Calculated properties

orthorhombic Hf3TaNi2 in Fmm2, no. 42 by SevenNet-l3i5 (machine-learned potential) → lowest ω_opt(Γ) (< 0 if imaginary) 66.58 1/cm
Ta3W3Mo2 in Immm by PET-OMat-S (machine-learned potential) → lowest ω_opt(Γ) (< 0 if imaginary) 84.39 1/cm
monoclinic Hf2Co3Si4 in P21/c, no. 14 by PBEsol → lowest ω_opt(Γ) (< 0 if imaginary) 96.49 1/cm
WTi2VC4 in C2/m by PBEsol → lowest ω_opt(Γ) (< 0 if imaginary) 161.5 1/cm
IrRh2Pt in R-3m by PET-OMat-S (machine-learned potential) → lowest ω_opt(Γ) (< 0 if imaginary) 62.87 1/cm
Cu2InSe2S in Cc by PET-OMat-S (machine-learned potential) → lowest ω_opt(Γ) (< 0 if imaginary) 49.73 1/cm
orthorhombic Na2PtS2 in Immm, no. 71 by PET-OMat-S+D3(BJ) (machine-learned potential) → lowest ω_opt(Γ) (< 0 if imaginary) 90.12 1/cm
Ru4NiAl5 in P4/mmm by MACE-MPA-0 (machine-learned potential) → lowest ω_opt(Γ) (< 0 if imaginary) 77.06 1/cm
tetragonal Mn4Co3Ni in I4/mmm, no. 139 by MEAM (force field) → lowest ω_opt(Γ) (< 0 if imaginary) 50.12 1/cm
HfSn4SSe9 in Cm by PET-MAD-S 1.6+D3(BJ) (machine-learned potential) → lowest ω_opt(Γ) (< 0 if imaginary) 31.00 1/cm
hexagonal Co2AsTe2 in P63/mmc, no. 194 by rVV10 → lowest ω_opt(Γ) (< 0 if imaginary) 26.01 1/cm
SrTeF6 in C2/m by PBEsol → lowest ω_opt(Γ) (< 0 if imaginary) 15.32 1/cm
trigonal Ba3MnSb2O6 in P-3m1, no. 164 by CHGNet 0.3.0 (machine-learned potential) → lowest ω_opt(Γ) (< 0 if imaginary) 36.56 1/cm
orthorhombic ordered Mg0.4Cd0.6Se0.4Te0.6 in Imm2, no. 44 by PET-MAD-S 1.6+D3(BJ) (machine-learned potential) → lowest ω_opt(Γ) (< 0 if imaginary) 29.10 1/cm
SrY3In2 in Pmc21 by PBEsol → lowest ω_opt(Γ) (< 0 if imaginary) 21.81 1/cm
tetragonal RbCl2F in P4/mmm, no. 123 by PBEsol → lowest ω_opt(Γ) (< 0 if imaginary) 41.41 1/cm